First-principles data

hexagonal La2O3, +4.5% [1-100]/[0001] shear strain / PBEsol+D3(BJ) (remark: doubtful) / effective mass of electrons: 1.26 m_0
β′-TiNi2Al / HSEsol / theoretical bandgap: 0.00 eV [lab value: band gap 0 eV (Heusler, a metal, no gap)]
Au2InBi3 (P4/mmm) / PET-OMAD-S (machine-learned potential) / modulus of rigidity (Hill average): 8.22 GPa / modulus of elasticity (Hill average): 23.67 GPa / C11: 74.66 GPa / C12: 60.16 GPa / C13: 62.92 GPa / C33: 74.08 GPa
TaNb2VN4 (Pmm2), under biaxial strain of +2% in the (001) plane / DFT (r2SCAN) / lowest zone-center optical phonon frequency (negative if imaginary): 170.5 cm-1
PbAg2S2 (I41/amd) / hybrid DFT (HSE06) / theoretical lowest direct bandgap: 1.806 eV
CoNiCu3 (Imm2), under 10 GPa pressure / DFT (PBEsol) / near-Fermi-level density of states (DOS, window half-width ≈ 0.2 eV): 0.949 states/eV per atom / degree of spin polarisation around EF: -59.94 % / largest local spin magnetic moment μ_spin: 1.492 μ_B
XeC2O4F2 (C2/m) / PET-OMat-S+D3(BJ) (machine-learned potential) / mean atomic volume: 18.8 A^3/atom
MnSe (P-3m1) / LDA (VWN) / net magnetization: 0.00 Bohr magnetons per atom
KBiN2 (Fd-3m) / DFT (PBEsol) / R at 589 nm: 9.967 % / optical constant n at 589 nm: 1.510 / optical constant k at λ = 589 nm: 0.639 / optical constant n at 193 nm: 1.619 / optical constant k at λ = 193 nm: 1.014
1T-NbS2 (P-3m1) / r2SCAN+rVV10 / near-Fermi-level density of states (DOS, window half-width ≈ 0.2 eV): 0.596 states/eV per atom / average electron speed at the Fermi level: 4.550 10⁵ m/s
VCr5RhNi (Pmm2) / DFT (r2SCAN) (remark: doubtful) / theoretical bandgap: 0.00 eV
CoNi (R-3m) / PBEsol+SOC / net magnetization: 1.12 Bohr magnetons per atom [lab value: CoNi (Fm-3m): saturation moment per atom 1.2 μB (extrapolated to 0 K and infinite field, magnetic induction)]
Bi3S3Te2 (I4/mmm) / rev-vdW-DF2 / ρ: 7.522 g/cm^3 / average nearest-neighbor distance: 2.768 Å / a: 4.293 Å / unit cell dimension c: 46.87 Å / average distance from the Te site to its 4 nearest neighbors: 3.036 Å
Ni5Au3In4 (P3m1) / DFT (r2SCAN) / near-Fermi-level density of states (DOS, window half-width ≈ 0.4 eV): 0.581 states/eV per atom
Tl2CdSiS4 (I-42m) / hybrid DFT (HSE06) / theoretical bandgap: 1.70 eV
AuCl3 (P21/c), +4.5% shear strain between [001] and [010] / HSE06+D3(BJ) / strong-absorption onset (α = 10 μm⁻¹): 2.806 eV / R at 589 nm: 16.86 % / optical constant n at 589 nm: 2.393 / optical constant k at λ = 589 nm: 0.000 / optical constant n at 193 nm: 0.935 / optical constant k at λ = 193 nm: 0.230
Zr2W2N3 (C2/m), +0.8% uniaxial strain along [100] / BLYP / near-Fermi-level density of states (DOS, window half-width ≈ 0.2 eV): 0.257 states/eV per atom
Ag2CoAl3 (P4/mmm) / DFT (PBEsol) / bulk modulus K: 129 GPa
MgTiAu4 (Cmmm) / DFT (LDA) / near-Fermi-level density of states (DOS, window half-width ≈ 0.2 eV): 0.371 states/eV per atom
Pd6Au5Ag (P2/m) / DFT (PBEsol) / modulus of rigidity (Hill average): 51.88 GPa / modulus of elasticity (Hill average): 142.3 GPa / ν_VRH: 0.372 / polycrystalline longitudinal sound velocity: 4.079 km/s / transverse sound velocity vt of the polycrystalline aggregate: 1.842 km/s / θD from elastic constants: 247.2 K
AuCu4In3 (P3m1) / DFT (PBEsol) / mean atomic volume: 16.8 A^3/atom
BaNi2Si (R3m) / MACE-MPA-0 (machine-learned potential) / C11: 144.9 GPa / C12: 63.99 GPa / C13: 19.67 GPa / C33: 97.66 GPa / C44: -9.99 GPa
CsGdTe2 (P63/mmc) / MACE-MPA-0 (machine-learned potential) (remark: without LO-TO splitting) / maximum zone-center phonon frequency (no LO-TO splitting): 142 cm-1
ordered GaSe0.5S0.5 (R3m), under biaxial strain of +1% in the (0001) plane / rev-vdW-DF2 / mean atomic volume: 23.7 A^3/atom